First-principles data

## Ni solute at the Σ7(0001) twist GB in hcp Ru, substitutional at Ru site, 2.26 solute atoms/nm²
DFT-r2SCAN results
remark: the solute changed the boundary's structure
nearest-neighbor Ni-Ru distance (shortest): 2.42 Å
net Bader charge of the Ni solute atom: 0.00 e
grain boundary expansion relative to the clean boundary, measured along the boundary normal: -0.02 Å